- orthorhombic zirconium oxide (Zr₃O₄) (Amm2, No. 38): PBEsol modulus of rigidity (G) 126 GPa, Young's modulus E 316 GPa